Simulation summary

Within DFT (PBEsol), a neutral In-on-Sc antisite (site 2 of 3) in Sc3InGa2N6 (Cm) (24-atom cell) is found to have a mean outward shift of the defect site's first shell of neighbours of 0.046 Å and a largest shift of a host atom of 0.064 Å.
Within PBE+D3(BJ), a neutral sulfur-on-indium antisite defect (SIn) (next to 1 In and 3 S) in In2SeS (P-6m2, no. 187) (biaxially strained by +0.8% in the (0001) plane, cell of 32 atoms) is found to have a mean outward shift of the defect site's first shell of neighbours of 0.029 Å and a largest shift of a host atom of 0.635 Å.
Within DFT (PBE), a neutral C vacancy in Ge2Si5C (Pm) (32-atom cell) is found to have a mean outward shift of the defect site's first shell of neighbours of -0.212 Å and a largest shift of a host atom of 1.930 Å.
A neutral Sb-on-Se antisite (next to 3 Sb) in BiSb3Se3Te3 (Cm) (30-atom cell) was studied in PBE+D3(BJ), where its mean outward shift of the defect site's first shell of neighbours equals -0.009 Å and its largest shift of a host atom equals 0.081 Å.